Computed values

MnGeS$_{3}$ (P2$_{1}$/c, no. 14)
functional: r2SCAN+rVV10
single-axis rms displacement u$_{rms}$ (Mn, 0 K): 0.053 Å
single-axis rms displacement u$_{rms}$ (Ge, 0 K): 0.044 Å
single-axis rms displacement u$_{rms}$ (S, 0 K): 0.057 Å

CuBSeS (I2$_{1}$2$_{1}$2$_{1}$, no. 24), mobile electrons
functional: HSE06 + spin-orbit coupling
peak relaxation-time-normalized power factor at 300 K: 7.5 ×10¹⁰ W/(m K² s)
peak relaxation-time-normalized power factor at 600 K: 22 ×10¹⁰ W/(m K² s)
peak relaxation-time-normalized power factor at 900 K: 39 ×10¹⁰ W/(m K² s)

ZnAl10O16 (R3m)
functional: r2SCAN
remark: without LO-TO splitting
maximum zone-center phonon frequency (no LO-TO splitting): 891 cm⁻¹

Mg$_{2}$SnO$_{4}$ (magnesium orthostannate) (P4$_{1}$22, no. 91)
functional: r2SCAN
formation energy from the elements: -2.51 eV per atom

K$_{2}$PaSe$_{3}$ (C2/m, no. 12), at 600 kelvin
functional: r2SCAN+rVV10
median phonon MFP for thermal transport: 11 nm
median v$_{g}$ of heat-carrying phonons: 1.7 km s⁻¹
median phonon lifetime (heat-carrying modes): 6.2 ps

TbCl2F (C2/c), temperature: 300 K
functional: r2SCAN
median phonon MFP for thermal transport: 10 nm
median v$_{g}$ of heat-carrying phonons: 2.3 km s⁻¹
median phonon lifetime (heat-carrying modes): 4.3 ps

SrAl$_{2}$Sb$_{2}$O$_{7}$ (R32, no. 155)
functional: r2SCAN
NN Al–O separation: 1.72 Å
NN Sb–O separation: 1.96 Å
NN Sr–O separation: 2.60 Å

Na$_{2}$Ca$_{2}$(CO$_{3}$)$_{3}$ (Amm2, no. 38)
functional: r2SCAN
maximum longitudinal piezoelectric modulus e: 0.11 C/m2
longitudinal piezoelectric d constant maximised over direction: 2.1 pC/N
maximum shear piezoelectric coefficient d: 3.3 pC/N
unsigned hydrostatic piezo coefficient d$_{h}$: 0.1 pC/N
piezoelectric voltage constant g$_{33}$ maximized over crystal orientation: 34.7 mV m/N
highest electromechanical coupling constant K² (thickness mode): 0.2 %